Simulation summary

W [Im-3m], ordered alloy with Bi on 1 of 16 W sites, neutral W15Bi cell of symmetry Pm-3m, in tension along [100], other stresses relaxed; DFT-r2SCAN; spacing of the W-W neighbours stretched most by the load at 0% strain in tension 3.265 Å; spacing of the W-W neighbours stretched most by the load at 1% strain in tension 3.302 Å; spacing of the W-W neighbours stretched most by the load at 2.5% strain in tension 3.358 Å; spacing of the W-W neighbours stretched most by the load at 5% strain in tension 3.454 Å; spacing of the W-W neighbours stretched most by the load at 7.5% strain in tension 3.553 Å; spacing of the W-W neighbours stretched most by the load at 10% strain in tension 3.653 Å